compound, case, theory, remark, result
"amorphous Al2O3 with 7.2 OH per nm², carrying the product of Mo(cht)(CO)3 → Mo(cht)(CO)2* + CO", "reaction Mo(cht)(CO)2* + H2 → Mo(cht)(CO)(H2)* + CO, 1.11 nm² surface unit cell, gas-phase pressure of 10 Pa", transition-state theory on ωB97M-V//r2SCAN+rVV10, not checked against measurements; one patch of a glass that a learned potential made; the ligand could probably leave far faster unaided; the slab has a lower form, base-10 logarithm of the unimolecular rate constant from the adsorbed state in s⁻¹ at 250 °C -1.4
aqueous cleavage of the Si-Si bond of Si(SiH3)(CH3)(OH)-SiH3 (a cluster model of silicon with carbon) by water, "model with 3 extra explicit waters, reacting directly in pure water without forming an adduct", LC-ωPBE-D3(BJ)/SMD//B3LYP-D4, this method missed its lab check, "Gibbs free energy of association of the separated reactants into the reactant complex at 25 °C 11.6 kJ mol⁻¹; G_TS1 − ΣG(isolated reactants) at 25 °C (forming Si–O and breaking Si–Si with H transfer) 119.9 kJ mol⁻¹; ΔG(separated reactants → intermediate) at 25 °C, with the bond cleaved and a new substituent on the central atom 95.6 kJ mol⁻¹; G(product complex) − G(separated reactants) at 25 °C -78.3 kJ mol⁻¹"